Computed values

Formula	Symmetry	Case	Method	Remark	Electron effective mass m* [m_e]
TiP2O6F2	P-3, #147	-	vdW-DF-C09	doubtful	2.18
NaLiSc2S4	P3m1, #156	-4.5% biaxial strain parallel to (0001)	DFT-HSE06	-	0.66